formula	symmetry	theory	heat of formation [eV per atom]
Ba3Pb3V4O16	P1	r²SCAN	-2.60